Calculated properties

## ordered Mo5Ge1.5Si1.5 [#42]
DFT (PBE) results
density of states within about 0.4 eV of the Fermi level: 0.648 states/eV per atom

## antimony telluride, sheet, biaxially strained in plane by +1%
DFT (PBE) results
lowest optical phonon at the zone centre (negative if imaginary): 44.01 cm⁻¹